Q: What does scalar-relativistic r2SCAN give for the hafnium–rhenium neutral-atom pair in isolation (lowest electronic state found, unrestricted calculation)?
A: The total spin squared ⟨S²⟩ at an interatomic distance of 1 Å is 0.75, the total spin squared ⟨S²⟩ at an interatomic distance of 1.1 Å is 0.75, the total spin squared ⟨S²⟩ at an interatomic distance of 1.2 Å is 0.75, the total spin squared ⟨S²⟩ at an interatomic distance of 1.3 Å is 0.75, the total spin squared ⟨S²⟩ at an interatomic distance of 1.4 Å is 0.75 and the total spin squared ⟨S²⟩ at an interatomic distance of 1.5 Å is 0.75.

Q: What does optB88-vdW//rev-vdW-DF2 give for the reaction cyclo[CH(SiH)CHCHCHCH]* → (Cp)* + SiH* on Si-terminated PtSi(011) (axes b < a < c) (remark: not checked against measurements)?
A: The surface reaction energy ΔE, each adsorbate in its own cell is 0.46 eV.